| Formula | Space group | Case | Method | Remark | Ba 3d core-level shift with respect to Ba_Hf in the -2 charge state [eV] |
|---|---|---|---|---|---|
| monoclinic HfO2 | P2_1/c | substitutional Si on the Hf site next to substitutional Ba on the Hf site, charge -2, atom: Ba with 9 O at 2.38 to 3.36 Å, part of the defect | PBEsol ΔSCF on r2SCAN geometries | such values missed their lab check, which had only other elements | 0.51 |